Calculated properties

crystal; symmetry; case; theory; remark; result
Sr2Bi2O5; P2_1/m, No. 11; Mg incorporated on the Bi sublattice (site 1 of 2), 1 out of 8; r2SCAN+D3(BJ); -; "total spin moment m_s of the cell 1 Bohr magnetons; maximum local spin moment 0.376 Bohr magnetons"
6H-perovskite Ba3CaRu2O9; -; F incorporated on the O sublattice (next to 1 Ru), 1 out of 18; GGA-PBEsol; not the ground state; "total spin moment m_s of the cell 7 Bohr magnetons; maximum local spin moment 0.965 Bohr magnetons"
nordenskiöldine (CaB2SnO6); -; neutral vacant Ca site, calculated in a cell of 40 atoms; r²SCAN; -; "total spin moment m_s of the cell 2 Bohr magnetons; maximum local spin moment 0.130 Bohr magnetons"
NiBi2F8; -; neutral vacant F site (next to 2 Ni) in a sheet, calculated in a cell of 33 atoms; LDA+U; -; "total spin moment m_s of the cell 5 Bohr magnetons; maximum local spin moment 1.734 Bohr magnetons"
KCl; -; neutral vacant K site, calculated in a cell of 32 atoms; WC; -; "total spin moment m_s of the cell 0.997 Bohr magnetons; maximum local spin moment 0.107 Bohr magnetons"
AgInPtO4; Imma, No. 74; Pb incorporated on the In sublattice, 1 out of 4; r2SCAN+rVV10; doubtful: the moment doesn't fit the electron count, so bands are partly filled on this k-mesh; "total spin moment m_s of the cell 0.614 Bohr magnetons; maximum local spin moment 0.072 Bohr magnetons"
CoSb2O3Br2; -; Cl incorporated on the O sublattice (site 2 of 2) in a sheet, 1 out of 12; r²SCAN; not the ground state; "total spin moment m_s of the cell 11 Bohr magnetons; maximum local spin moment 2.526 Bohr magnetons"
benitoite-type BaSi4O9; -; Ir incorporated on the Si sublattice (4-fold site), 1 out of 8; r²SCAN; -; "total spin moment m_s of the cell 1 Bohr magnetons; maximum local spin moment 0.406 Bohr magnetons"
Li3CuCl4; R3m, No. 160; neutral vacant Cu site, calculated in a cell of 32 atoms; WC; doubtful: the moment doesn't fit the electron count, so bands are partly filled on this k-mesh; "total spin moment m_s of the cell 0.783 Bohr magnetons; maximum local spin moment 0.184 Bohr magnetons"
tiemannite (HgSe); -; Ir incorporated on the Hg sublattice, 1 out of 16; AM05; doubtful: the moment doesn't fit the electron count, so bands are partly filled on this k-mesh; "total spin moment m_s of the cell 1.598 Bohr magnetons; maximum local spin moment 0.696 Bohr magnetons"
Cd4HgZn3Se8; P3m1; As substituting for Se (site 4 of 8), 1 in 24; r2SCAN+D3(BJ)-ATM; doubtful; "total spin moment m_s of the cell 0.400 Bohr magnetons; maximum local spin moment 0.108 Bohr magnetons"
Hf2Fe2Zn; P4/mbm, No. 127; neutral vacant Hf site, calculated in a cell of 30 atoms; GGA-PBEsol; doubtful; total spin moment m_s of the cell 9.422 Bohr magnetons
InGaAlN3; Cc, No. 9; Cd incorporated on the In sublattice, 1 out of 6; LDA; doubtful: the moment doesn't fit the electron count, so bands are partly filled on this k-mesh; "total spin moment m_s of the cell 0.783 Bohr magnetons; maximum local spin moment 0.158 Bohr magnetons"
Rb2PtH6; Fm-3m; neutral Rb vacancy, 36-atom cell; GGA-PBEsol; -; "total spin moment m_s of the cell 0.999 Bohr magnetons; maximum local spin moment 0.048 Bohr magnetons"
FeSi-type RuSi; -; vanadium incorporated on the Ru sublattice, 1 out of 16; MVS; -; "total spin moment m_s of the cell 3.009 Bohr magnetons; maximum local spin moment 1.689 Bohr magnetons"
Li4Ca2MgSi2N6; C2/m; Bi substituting for Si, 1 in 4; SCAN; -; "total spin moment m_s of the cell 1 Bohr magnetons; maximum local spin moment 0.245 Bohr magnetons"
Zr2VS4Te2; Cm; neutral H interstitial, 27-atom cell; HISS; -; "total spin moment m_s of the cell 5.006 Bohr magnetons; maximum local spin moment 1.892 Bohr magnetons"
BiTaO4; P-1, No. 2; Ge incorporated on the Ta sublattice (site 1 of 2), 1 out of 4; BLYP; -; "total spin moment m_s of the cell 0.988 Bohr magnetons; maximum local spin moment 0.246 Bohr magnetons"
Zn4In4PO9; Cm, No. 8; pair in the far arrangement; PBEsol+D3(BJ); -; "total spin moment m_s of the cell 1.995 Bohr magnetons; maximum local spin moment 0.588 Bohr magnetons"
GeSi2O6; C2/c; V substituting for Ge, 1 in 4; r²SCAN; -; "total spin moment m_s of the cell 1 Bohr magnetons; maximum local spin moment 0.804 Bohr magnetons"
TiS3; P2_1/m, No. 11; Al incorporated on the S sublattice (site 2 of 3), 1 out of 24; rVV10; doubtful: the moment doesn't fit the electron count, so bands are partly filled on this k-mesh; "total spin moment m_s of the cell 0.803 Bohr magnetons; maximum local spin moment 0.181 Bohr magnetons"
CsCoC4O4; I-4, No. 82; Cl incorporated on the O sublattice, 1 out of 16; LDA; -; "total spin moment m_s of the cell 1.001 Bohr magnetons; maximum local spin moment 0.303 Bohr magnetons"
ordered CrS1.5Se0.5; P3m1, No. 156; neutral antisite Se on the Cr sublattice (next to 3 S and 3 Se), calculated in a cell of 24 atoms; rev-vdW-DF2+U; doubtful: the moment doesn't fit the electron count, so bands are partly filled on this k-mesh; "total spin moment m_s of the cell 14.5 Bohr magnetons; maximum local spin moment 2.933 Bohr magnetons"
NaHf2VF11; C2/m; neutral F vacancy (site 1 of 5), 30-atom cell; WC; -; "total spin moment m_s of the cell 7 Bohr magnetons; maximum local spin moment 2.748 Bohr magnetons"
YTlSSe; P6_3mc, No. 186; P incorporated on the Se sublattice, 1 out of 8; r²SCAN; doubtful: the moment doesn't fit the electron count, so bands are partly filled on this k-mesh; "total spin moment m_s of the cell 0.562 Bohr magnetons; maximum local spin moment 0.190 Bohr magnetons"
ScAg2GaS4; I-4; Pb substituting for Ga, 1 in 5; r2SCAN+rVV10; -; "total spin moment m_s of the cell 1 Bohr magnetons; maximum local spin moment 0.132 Bohr magnetons"
AgSe2O5; P-1, No. 2; neutral vacant Se site (site 2 of 2), calculated in a cell of 32 atoms; optB88-vdW+U; -; "total spin moment m_s of the cell 0.045 Bohr magnetons; maximum local spin moment 0.310 Bohr magnetons"
TiSn3S8; R-3m, No. 166; neutral Ti interstitial, calculated in a cell of 24 atoms; HSEsol; doubtful; "total spin moment m_s of the cell 0.239 Bohr magnetons; maximum local spin moment 0.053 Bohr magnetons"
Cd5HgSe6; Cm, No. 8; Cu incorporated on the Cd sublattice (site 4 of 5), 1 out of 15; r2SCAN+D4; doubtful; "total spin moment m_s of the cell 0.250 Bohr magnetons; maximum local spin moment 0.093 Bohr magnetons"
2H-GaAs; -; Mo incorporated on the Ga sublattice, 1 out of 18; r²SCAN; -; "total spin moment m_s of the cell 1 Bohr magnetons; maximum local spin moment 0.764 Bohr magnetons"
zinc-blende ZnSe; F-43m; Mn substituting for Zn, 1 in 16; r2SCAN+rVV10; -; "total spin moment m_s of the cell 5 Bohr magnetons; maximum local spin moment 4.393 Bohr magnetons"
Sr3Bi2Se6; R-3m, No. 166; Sn incorporated on the Bi sublattice, 1 out of 6; rVV10; doubtful: the moment doesn't fit the electron count, so bands are partly filled on this k-mesh; "total spin moment m_s of the cell 0.875 Bohr magnetons; maximum local spin moment 0.135 Bohr magnetons"